Simulation summary

SiOCH, modeled as methylated amorphous SiO2 with 2.8 Si-CH3 and 1.4 OH per nm², (diisopropylamino)silane adsorbed, lateral cell area: 1.45 nm² / transition-state theory on HSE06-D3(BJ)//r2SCAN+rVV10 (remark: not checked against measurements; one patch of a glass that a learned potential made; the slab may have a lower form) / Arrhenius activation energy of molecular desorption (250 °C): 0.70 eV / log10 of the rate constant of molecular desorption in s⁻¹ (150 °C): 10.4 / log10 of the rate constant of molecular desorption in s⁻¹ (250 °C): 12.0 / log10 of the rate constant of molecular desorption in s⁻¹ (350 °C): 13.1